Computed values

Crystal  Method  Remark  Result
chromium adatom on rhodium (100)  transition-state theory on RPBE with r2SCAN+rVV10's prefactor  the same calculation in r2SCAN+rVV10 missed its lab check on barriers; may be too low, as the atom has already sunk at this saddle; functionals disagree on its spin; the prefactor is assumed, and may be tenfold off  rate per path of exchange with a surface atom (25 °C) 0.48 s⁻¹; rate per path of exchange with a surface atom (100 °C) 190 s⁻¹; rate per path of exchange with a surface atom (250 °C) 170000 s⁻¹; rate per path of exchange with a surface atom (400 °C) 7.2e+06 s⁻¹
manganese adatom on gold (111)  transition-state theory on r2SCAN+rVV10  this method missed its lab check on barriers; the prefactor is assumed, and may be tenfold off  rate per path of exchange with a surface atom (25 °C) 89 s⁻¹; rate per path of exchange with a surface atom (100 °C) 11000 s⁻¹; rate per path of exchange with a surface atom (250 °C) 2.7e+06 s⁻¹; rate per path of exchange with a surface atom (400 °C) 5.7e+07 s⁻¹
isolated Mn(ads) on biaxially strained Cu(110) (ε = −1.5%, compressive)  transition-state theory on RPBE with r2SCAN+rVV10's prefactor  not checked against measurements; the prefactor is assumed, and may be tenfold off; only a scale, as the barrier is under 3 kT  rate per path of exchange with a surface atom (400 °C) 1.4e+11 s⁻¹
a single W adatom on Ta(110) with Zn in a quarter of its top layer  transition-state theory on PBEsol with r2SCAN+rVV10's prefactor  not checked against measurements; the added element's arrangement is assumed; the prefactor is assumed, and may be tenfold off  rate per path of exchange with a surface atom (25 °C) 9.1e-05 s⁻¹; rate per path of exchange with a surface atom (100 °C) 0.20 s⁻¹; rate per path of exchange with a surface atom (250 °C) 1200 s⁻¹; rate per path of exchange with a surface atom (400 °C) 160000 s⁻¹
single Ni atom adsorbed on the Al(111) surface at a biaxial tensile strain of 1.5%  transition-state theory on RPBE with r2SCAN+rVV10's prefactor  not checked against measurements; the prefactor is assumed, and may be tenfold off; only a scale, as the barrier is under 3 kT  rate per path of exchange with a surface atom (25 °C) 1.9e+11 s⁻¹; rate per path of exchange with a surface atom (100 °C) 3.3e+11 s⁻¹; rate per path of exchange with a surface atom (250 °C) 6.5e+11 s⁻¹; rate per path of exchange with a surface atom (400 °C) 9.3e+11 s⁻¹